Ag₂GeTe₃ (No. 9), (010) surface, d_slab = 6.7 Å
functional: HSEsol+SOC
ionization energy: 5.50 eV

ordered In₀.₈Al₀.₂P₀.₈Sb₀.₂ (No. 44), (010) surface, d_slab = 8.4 Å
functional: PBEsol
ionization energy: 4.65 eV

ordered TlOCl₀.₅Br₀.₅ (No. 25), 2D sheet, 1-layer
functional: r²SCAN+D3(BJ)
remark: doubtful
ionization energy: 7.80 eV

AlGeTe₃ (No. 162), 2D sheet, 1-layer
functional: HSE06+D3
ionization energy: 5.69 eV

GaNi₂AgF₈ (No. 65), (100) surface, d_slab = 10.0 Å
functional: r²SCAN+rVV10
ionization energy: 6.07 eV

Mg2ZnO3 (P4/nmm), (100) surface, 9.0 Å film
functional: HSE12s
ionization energy: 5.62 eV

HgCsFCl₂ (No. 11), (010) surface, d_slab = 6.7 Å
functional: optB88-vdW
remark: doubtful: the cells may differ in a second way, such as a distortion that only some of them made, so their differences needn't come from the stated change
ionization energy: 6.34 eV

lithia (No. 136), (001) surface, d_slab = 10.7 Å
functional: sX-LDA
ionization energy: 5.97 eV

SnLiCsCl₆ (No. 149), (11-20) surface, d_slab = 13.0 Å
functional: sX-LDA
ionization energy: 7.32 eV

ordered Hf₀.₅Zr₀.₅SSe (No. 12), 2D sheet, 1-layer
functional: rVV10
ionization energy: 6.02 eV

hexagonal germanium oxide, (10-11) surface, d_slab = 13.8 Å
functional: HISS
ionization energy: 9.41 eV

ordered CdS₀.₆Te₀.₄ (No. 44), (100) surface, d_slab = 8.6 Å
functional: LDA
ionization energy: 5.80 eV

SnW₄S₁₀ (No. 8), 2D sheet, 1-layer
functional: HISS
ionization energy: 5.94 eV

NaKTeBr₆ (No. 149), (11-20) surface, d_slab = 7.3 Å
functional: r²SCAN
ionization energy: 6.77 eV

MgMn2O8 (P-3m1), sheet, 3 layers
functional: HSEsol
ionization energy: 9.44 eV

SrO₄Cl₂ (No. 68), 2D sheet, 2-layer-thick film
functional: HSE06+D3
ionization energy: 5.63 eV

GaMoO₄ (No. 109), (110) surface, d_slab = 6.9 Å
functional: r²SCAN
ionization energy: 5.38 eV

NbVO₄ (No. 88), (001) surface, d_slab = 10.1 Å
functional: r²SCAN+D3(BJ)-ATM
ionization energy: 4.89 eV

potassium lanthanum sulfide (No. 166), (11-20) surface, d_slab = 12.7 Å
functional: optB88-vdW
ionization energy: 4.50 eV

ScInAlN3 (C2/c), (010) surface, 14.0 Å film
functional: HISS
ionization energy: 5.36 eV

AlIn₂As₃ (No. 186), (10-10) surface, d_slab = 7.3 Å
functional: PBEsol
ionization energy: 4.97 eV

AuBa₂N (No. 160), (11-20) surface, d_slab = 4.0 Å
functional: HSE06
ionization energy: 3.24 eV

Ba3GeO (Pnma), (100) surface, 3.8 Å film
functional: PBEsol
ionization energy: 2.25 eV

Al₆AsSb₅ (No. 5), (100) surface, d_slab = 12.9 Å
functional: HSE06
ionization energy: 5.33 eV

PdBaCl₄ (No. 60), (010) surface, d_slab = 6.2 Å
functional: r²SCAN+D3(BJ)
ionization energy: 5.89 eV

Ca₂CdSbBi (No. 36), (100) surface, d_slab = 4.7 Å
functional: HISS
ionization energy: 4.78 eV

LaFI₂ (No. 194), 2D sheet, 1-layer
functional: TPSS
ionization energy: 6.53 eV

lead(IV) oxide (No. 58), (001) surface, d_slab = 8.5 Å
functional: HSE06
ionization energy: 7.67 eV

CoTeI (No. 11), 2D sheet, 1-layer
functional: TASK
ionization energy: 5.05 eV

Zn₂Fr₂Te₃ (No. 12), (010) surface, d_slab = 8.9 Å
functional: HSE06
remark: doubtful: the cells may differ in a second way, such as a distortion that only some of them made, so their differences needn't come from the stated change
ionization energy: 4.85 eV

SnRa₂ (No. 225), (111) surface, d_slab = 9.8 Å
functional: SCAN+rVV10
ionization energy: 2.20 eV

ordered In₀.₈Ga₀.₂As₀.₂Sb₀.₈ (No. 119), (100) surface, d_slab = 6.7 Å
functional: vdW-DF-cx
ionization energy: 4.51 eV